Compound & Symmetry & System & Method & Electron affinity [eV] \\
\hline
Ca2SnS4 & Pbam & (100) surface, 17.6 Å film & r²SCAN+D3(BJ) & 4.87 \\